{"formula": "Ti3BN", "sg": "Pnma", "case": "species: O2", "xc": "DFT-r2SCAN", "energy release (−ΔE) on reactive uptake of O2 [eV per molecule]": 11.05, "first-step O2 uptake by mass [%]": 2.4}
{"formula": "LiTa3Os4", "sg": "I4/mmm", "case": "species: O2", "xc": "DFT-r2SCAN", "energy release (−ΔE) on reactive uptake of O2 [eV per molecule]": 9.18, "first-step O2 uptake by mass [%]": 1.4}
{"formula": "Sc5Hf2Ta3Os10", "sg": "I4/mmm, #139", "case": "species: O2", "xc": "DFT-r2SCAN", "energy release (−ΔE) on reactive uptake of O2 [eV per molecule]": 11.77, "first-step O2 uptake by mass [%]": 0.6}
{"formula": "LaMnTi2O6", "sg": "P42/nmc, #137", "case": "species: O2", "xc": "DFT-r2SCAN", "energy release (−ΔE) on reactive uptake of O2 [eV per molecule]": 8.19, "first-step O2 uptake by mass [%]": 2.1}